DFT results

| compound | case | theory | remark | mean ICOHP of the intact back bonds to Pd before the modification (surface Pd bonded to 2 Cl of the added atoms) [eV] | mean ICOHP of the intact back bonds to Pd after the modification (surface Pd bonded to 2 Cl of the added atoms) [eV] |
|---|---|---|---|---|---|
| initially bare Pd(100), after adsorbing 6.6 Cl per nm² | 1.21 nm² cell | r²SCAN+rVV10 | from a provisional projection; its electronic state is in doubt; r2SCAN+rVV10's magnetism here may be an artefact | -0.94 | -0.82 |